Computed values

* cubic aluminium phosphide, $\mathrm{As_{Al}}$ defect, neutral charge state, defect density 1×10²⁰ cm⁻³: PBEsol (partly with r2SCAN force constants) + T-matrix and Boltzmann transport (remark: the same calculation in r2SCAN missed its lab check; from a small supercell, whose images affect the defect strongly) average phonon-defect relaxation rate 1/τ at 1 THz, force-constant change only 1.1 ns⁻¹, average phonon-defect relaxation rate 1/τ at 1.5 THz, force-constant change only 7.3 ns⁻¹, average phonon-defect relaxation rate 1/τ at 2 THz, force-constant change only 40 ns⁻¹, average phonon-defect relaxation rate 1/τ at 3 THz, force-constant change only 180 ns⁻¹, average phonon-defect relaxation rate 1/τ at 4 THz, force-constant change only 66 ns⁻¹, average phonon-defect relaxation rate 1/τ at 6 THz, force-constant change only 38 ns⁻¹
* bare Ir(111) surface, reaction TaCl5 → TaCl4* + Cl* (dissociative adsorption), surface cell area 1.02 nm²: transition-state theory on r2SCAN+rVV10 (remark: this method missed its lab check on barriers) log10(k/s⁻¹) from the adsorbed state at 100 °C 9.9, log10(k/s⁻¹) from the adsorbed state at 200 °C 10.5, log10(k/s⁻¹) from the adsorbed state at 300 °C 11.0, log10(k/s⁻¹) from the adsorbed state at 400 °C 11.3
* Al$_{3}$Pt$_{2}$ (P$\bar{3}$m1, no. 164), Pt excess of 0.2 at.%: PBEsol + transition-state theory with r2SCAN vibrations (remark: the same calculation in r2SCAN missed its lab check on diffusion in compounds; a lower path may exist) Arrhenius activation energy of the basal-plane mass-transport diffusion coefficient of Al (not the tracer coefficient) at 300 °C 2.12 eV, log10 of the mass-transport (not tracer) diffusion coefficient of Al in cm²/s at 100 °C in the basal plane -31.8, log10 of the mass-transport (not tracer) diffusion coefficient of Al in cm²/s at 300 °C in the basal plane -21.8, log10 of the mass-transport (not tracer) diffusion coefficient of Al in cm²/s at 400 °C in the basal plane -19.0
* bare RuAl (110) substrate, C atom (bonded to 3 H and O; C-O 1.40 Å) of intact adsorbed Ti(OMe)4, surface coverage 1.00 nm⁻²: RPBE ΔSCF on r2SCAN+rVV10 geometries (remark: not checked against measurements) core-level C 1s binding-energy shift (relative to C bonded to 3 H and O in gaseous Ti(OMe)4, after adding the adsorbate-free surface's work function) -1.46 eV